Computed values

Ru2SbTe3 (Pm, No. 6)
functional: r2SCAN
minimum Ru–Sb interatomic distance: 2.62 Å
minimum Ru–Te interatomic distance: 2.62 Å

ScHfIr6 (P4/mmm)
functional: r2SCAN
⟨V_Bader⟩(Sc): 8.7 Å³
⟨V_Bader⟩(Hf): 10.8 Å³
⟨V_Bader⟩(Ir): 17.0 Å³

NiNb2S5 (C2/m, No. 12)
functional: r2SCAN
Ni 3d orbital occupancy per atom: 8.7
occupied Ni 3d band center relative to the Fermi level: -1.82 eV
Nb 4d orbital occupancy per atom: 4.0
S 3p orbital occupancy per atom: 4.4
occupied S 3p band center relative to the Fermi level: -3.50 eV

SnMn5 (Cmmm, No. 65)
functional: r2SCAN
⟨V_Bader⟩(Mn): 14.7 Å³
⟨V_Bader⟩(Sn): 23.4 Å³